DFT results

## reduced-density amorphous InGaZnO4 (ρ = 5.53 g cm⁻³), O atom (bonded to 1 In, 1 Ga and 2 Zn; 3.26 Å from the defect) at an O vacancy (charge +2; the missing O was bonded to 3 In; nearest metals In at 2.3 Å, In at 2.4 Å, In at 3.0 Å, Ga at 3.5 Å and In at 3.6 Å)
r²SCAN results
remark: not checked against measurements; a learned potential made the glass; includes a lasting rearrangement of the glass; without the cell's charged background, about 0.2 eV higher per unit of positive charge; with the core hole its sign may differ
initial-state O 1s binding-energy shift (relative to its element's mean in the defect-free film): 0.68 eV
initial-state O 1s binding-energy shift (relative to the same atom without the defect): 0.09 eV